Simulation summary

- HfTiRh6 in P4/mmm, -2.4% (001) biaxial strain: PBEsol density of states within about 0.2 eV of the Fermi level 0.927 states/eV per atom, mean in-plane stress, positive in tension -9.506 GPa
- H2MgF4 in C2/m: RPA@r2SCAN (remark: doubtful: it includes the strain energy of another functional's geometry) energy of formation -2.42 eV per atom